According to r2SCAN+U, Eu₃Mn₂CmO₈ (Amm2) has a number of electrons in occupied 6d states per curium atom of 1.2, a mean energy of the occupied curium 6d states measured from EF of -4.42 eV, a number of electrons in occupied 5f states per curium atom of 7.1, a mean energy of the occupied curium 5f states measured from EF of -2.94 eV, an O 2p electron count per atom (filled states) of 4.9 and an oxygen 2p band centre (filled states only, Fermi level at zero) of -4.17 eV.